We ran HISS on a (100)-oriented Ti4CO5 surface (space group C2/m) (18.3 Å film) and found that its computed band gap is 0.00 eV.
We ran HSE06 on Sr6NiPt (space group P312) and found that its computed band gap is 0.00 eV.
We ran r2SCAN on a (110)-oriented Sc5NiAg4 surface (space group P4/mmm) (9.3 Å film) and found that its computed band gap is 0.00 eV.
When NbMoW6 (space group Pmmm) is calculated with HSE06, the computed band gap is 0.00 eV.
We ran HSE06 on a (11-20)-oriented RbCrSe2 surface (space group R3m) (5.7 Å film) (remark: doubtful: the cell's symmetry or starting geometry may have kept it from a lower structure) and found that its computed band gap is 0.86 eV.
We ran mBEEF on a (100)-oriented La2Ni2Ga surface (space group P4/mbm) (3.6 Å film) and found that its computed band gap is 0.00 eV.
We ran PBEsol on Ga3BP4 (space group Pmm2) and found that its computed band gap is 0.76 eV.
When Zr2Sn (space group P63/mmc) is calculated with HSE06, the computed band gap is 0.00 eV.
When a (100)-oriented Pb4CdS5 surface (space group Immm) (4.1 Å film) is calculated with HSE06 (remark: doubtful: the cells may differ in a second way, such as a distortion that only some of them made, so their differences needn't come from the stated change), the computed band gap is 2.45 eV.
We ran HSE06 on SrCuInS3 (space group Cmcm) and found that its computed band gap is 1.61 eV.
We ran HSE03 on the (010) surface of Sc3As2S (space group Immm) (8.0 Å film) and found that its computed band gap is 0.00 eV.
We ran HSE06 on the (11-20) surface of MgCd4Te5 (space group R3m) (4.6 Å film) and found that its computed band gap is 2.90 eV.